Computed values

1. reaction WOF4* + Si* → WOF3* + SiF* on Si-terminated tetragonal WSi2(112) precovered with 12.9 O per nm², in-plane cell area 1.24 nm²: harmonic transition-state theory on optB88-vdW//rev-vdW-DF2 (remark: the same calculation in rev-vdW-DF2 missed its lab check on clean surfaces' barriers; the surface itself rearranges; the layer rearranges into a higher form than its reference, and a lower one may exist; the barrier may be too high, as the path starts above the reactants' lowest state; may include a further rebuilding of the surface) log10 of the backward rate constant in s⁻¹ (300 °C, per site at unit coverages) -11.0
2. initially bare wurtzite ZnO(10-10), then modified (O replaced by 2 Cl: 0.7 per nm²), recoil ejection of ZnCl from the surface, kick along the outward normal to the group ZnCl as a whole with ligands that it shared with its neighbours, which has 2 Zn-O, 1 Zn-Cl and 1 Cl-Zn bonds to the surface and whose Zn lies 1.71 Å below the highest atom, 1.34 nm² cell at 0 K, one trajectory after a recoil of 7.225 eV, the departing fragment being the kicked atoms with any ligands that hung on them, less any that have broken away: r²SCAN molecular dynamics (remark: may be off, as the trajectory didn't conserve energy well) greatest force pulling the departing fragment back 3.23 eV/Å, rise of the departing fragment at the greatest force 0.81 Å
3. pristine ($\bar{1}$11) facet of m-HfO$_2$, C atom (bonded to 3 H and N; one of 5 alike) of intact adsorbed ZrCp(NMe2)3, surface coverage 0.76 nm⁻²: r²SCAN+rVV10 shortest bond length C-H 1.08 Å, longest bond length C-H 1.10 Å, bond length C-N 1.48 Å, height above the adsorbate-free surface's top heavy atom 2.0 Å
4. clean Ir(111) single-crystal surface, ordered monolayer of the carboxylic acid C7H5F9O2 (R-COOH → RCOO* + ½ H2, R = 1H,1H,2H,2H-perfluorohexyl), Γ = 2.62 molecules nm⁻², 1/cell: BEEF-vdW on rev-vdW-DF2 geometries (remark: this kind of calculation missed its lab check; such changes were mostly too negative) change in work function on coating -1.09 eV
5. amorphous InGaZn$_4$O$_7$ capped with amorphous Al$_2$O$_3$, O atom (bonded to 3 Al at 1.85 to 1.94 Å; 5.0 Å from the defect's centre; 0.6 Å into the amorphous Al2O3 from the interface) at an O vacancy (charge +2; 1.0 Å into the amorphous InGaZn4O7 from the interface) in a stack: r²SCAN ΔSCF on HSE06 geometries (remark: atoms' shifts narrowly missed their lab check; one small model of the interface; includes a wider rearrangement of the stack) core-level O 1s binding-energy shift (relative to the same atom without the defect) 1.08 eV
6. polar o-ZrO$_2$ co-doped on the cation sublattice with La (12.5%) and Mo (6.25%), fully relaxed Zr$_{26}$La$_4$Mo$_2$O$_{64}$ supercell, one special quasi-random structure: r²SCAN+rVV10 mean static permittivity (at fixed strain) 30.2, static permittivity along the long axis a (at fixed strain) 22.9, static permittivity along b (at fixed strain) 33.1, static permittivity along the polar axis c (at fixed strain) 34.5
7. wurtzite GaN, substitutional tin impurity at the gallium site complexed with a substitutional manganese impurity at the gallium site, charge +1, spin 2, about C1 symmetry, nucleus: Mn with 4 N at 1.94 to 2.06 Å, part of the defect and with the most spin: r²SCAN on HSE06 geometries net spin on the atom (in its Voronoi cell) 3.717 electrons
8. uncovered (110) face of tungsten, Al atom (bonded to 3 C, and to 3 W of the surface) of intact adsorbed AlMe3, surface coverage 0.88 nm⁻²: PBEsol ΔSCF on r²SCAN+rVV10 geometries (remark: not checked against measurements; at best metastable, as a reacted form is lower) core-level Al 2p3/2 binding-energy shift (relative to Al bonded to 3 C in gaseous AlMe3, after adding the adsorbate-free surface's work function) -2.23 eV